First-principles data

Ba2SrPbSe4 [#10], neutral barium monovacancy (site 2 of 2), cell size N_atoms = 32 by r2SCAN+rVV10 (remark: doubtful: the moment doesn't fit the electron count, so bands are partly filled on this k-mesh) → computed maximum gap around the Fermi energy 2.448 eV, computed gap between the highest occupied and lowest unoccupied levels 0.000 eV
CaMgRu2O6 [#149] by hybrid DFT (HSE06) (remark: not the ground state; doubtful) → computed energy band gap 0.85 eV
Mg6InGa5 [C2/m] by DFT (r2SCAN) → DOS near EF (about ±0.4 eV) 0.316 states/eV per atom
Rh4CoAl5 [#123], (1 0 1) surface, slab thickness = 11.6 Å by DFT (r2SCAN) → mean nearest-neighbour (NN) spacing 2.477 angstrom, separation of the film's two opposite outermost atomic planes 10.78 angstrom, shortest interatomic distance d_min 2.349 angstrom
W2SeTe3, two-dimensional (2D) nanosheet by DFT (PBEsol) (remark: doubtful) → IP 4.95 eV
HgGaTeI [#156], two-dimensional (2D) nanosheet, 2-layer slab by r2SCAN+rVV10 → cleavage energy Ecl 0.27 J/m^2
Mg3PtAu2 [P4/mmm] by WC → DOS near EF (about ±0.2 eV) 0.313 states/eV per atom
MgZr2Mo [#123], (1 1 0) surface, slab thickness = 4.8 Å by PBEsol+DMFT → computed energy band gap 0.00 eV
Ti2NbMo3 [#38], (0 1 0) surface, slab thickness = 8.7 Å by DFT (r2SCAN) → surface energy 2.52 J/m^2
Fe4Pt3Ni5 [#38], neutral iron antisite on the platinum site (next to 6 Fe and 6 Ni), supercell size: 24 atoms, reference: pure elements by r2SCAN+rVV10 → formation enthalpy 0.94 eV
Ca2Au2AsSb [P3m1], neutral Au-on-As antisite, 24-atom cell by DFT (PBEsol) → DOS near EF (about ±0.4 eV) 0.176 states/eV per atom
VPd6Sb [#123], neutral antimony antisite on the vanadium site, supercell size: 32 atoms, reference: pure elements by PET-OMat-S (machine-learned potential) → formation enthalpy -0.36 eV
TaTi3Si2Ge2 [#25], zirconium replacing tantalum, 1-in-4 replacement by r2SCAN+SOC (remark: doubtful: it includes the strain energy of another functional's geometry) → substitution energy -0.72 eV
MnFe6Pt3Ni4 [#99], cobalt replacing iron (site 4 of 6), with 16.7% cobalt by r2SCAN+SOC → DOS near EF (about ±0.4 eV) 0.717 states/eV per atom, net spin magnetization integrated over the cell 24.9 μ_B, maximum local spin moment 3.687 μ_B, highest atom-resolved orbital moment mL in absolute value 0.078 μ_B
Mg2ZrRh [#99], neutral magnesium monovacancy (13-fold site), supercell size: 32 atoms, reference: pure elements by DFT-LDA (remark: doubtful: it includes the strain energy of another functional's geometry) → formation enthalpy 1.96 eV
NbCr6Sn3Ge3 [#156] by DFT (r2SCAN) → crystal density 8.274 g/cm^3, mean nearest-neighbour (NN) spacing 2.596 angstrom, a-axis lattice constant 5.115 angstrom, unit-cell edge length c 8.671 angstrom, average distance from Ge to its 6 nearest neighbors 2.622 angstrom, average distance from Sn to its 6 nearest neighbors 2.642 angstrom
CrIr2Rh [#139], (1 0 0) surface, slab thickness = 3.8 Å by DFT (r2SCAN) (remark: doubtful: it includes the strain energy of another functional's geometry) → surface energy 3.02 J/m^2
MnPd7 [#225] by DFT (PBEsol) (remark: not the ground state) → a-axis lattice constant 7.742 angstrom
Ta2MoAlN2 [P21/m], neutral Mo vacancy, 24-atom cell by hybrid DFT (HSE06) → DOS near EF (about ±0.4 eV) 0.209 states/eV per atom
TiPt8 [#139], (1 0 0) surface, slab thickness = 12.4 Å by DFT (PBEsol) → surface energy 2.52 J/m^2
NaIn2I3 [#71], (0 0 1) surface, slab thickness = 14.3 Å by DFT-LDA → electron affinity (EA) 3.35 eV
Te3Se4 [#12], bromine replacing selenium (4-fold site), 1-in-20 replacement by r2SCAN+D3(BJ) → a-axis lattice constant 12.70 angstrom, unit-cell parameter b 3.961 angstrom, unit-cell edge length c 9.239 angstrom, mean distance between the dopant and its 4 nearest neighbours 3.071 angstrom, ΔV_atom/V_atom 1.693 %
Pd8InSn2 [#71], neutral palladium antisite on the tin site, supercell size: 33 atoms, reference: pure elements by DFT (PBEsol) → formation enthalpy 2.46 eV
K4PdAs2 [R-3m] by hybrid DFT (HSE06) → computed energy band gap 0.00 eV
strontium orthostannate [#138], bismuth replacing tin, 1-in-4 replacement by r2SCAN+rVV10 (remark: doubtful) → net spin magnetization integrated over the cell 0.375 μ_B, maximum local spin moment 0.070 μ_B
VTeSe4 [#12], bismuth replacing tellurium, 1-in-6 replacement by r2SCAN+D3(BJ) → DOS near EF (about ±0.4 eV) 0.355 states/eV per atom, spin polarization ratio near the Fermi energy 36.49 %, net spin magnetization integrated over the cell 6.585 μ_B, maximum local spin moment 1.558 μ_B
Ba2GaSe [#63], (0 0 1) surface, slab thickness = 9.0 Å by DFT (PBEsol) → E_vac − EF 2.24 eV
beta-aluminum titanate, iridium replacing aluminum, 1-in-12 replacement by DFT (r2SCAN) → computed maximum gap around the Fermi energy 1.684 eV, computed gap between the highest occupied and lowest unoccupied levels 1.684 eV
Sn2Si4C3Ge3 [P1], neutral C vacancy (next to 3 Si and 1 Sn), 24-atom cell by DFT (r2SCAN) → mean outward NN displacement Δr around the defect -0.215 angstrom, largest host-atom relaxation distance 1.076 angstrom
cubic BaSnO3 [Pm-3m], Li substituting for Sn, 1 in 8 by GAM → net spin magnetization integrated over the cell 3.002 μ_B, maximum local spin moment 0.254 μ_B
AuCu2Sn3 [R-3c], neutral Sn vacancy, 24-atom cell, from the pure elements by PET-MAD-S 1.6 (machine-learned potential) → formation enthalpy 1.39 eV
Pb10Mg2Te5Se6S [#107] by DFT (r2SCAN) → atomic volume 30.5 Å³ per atom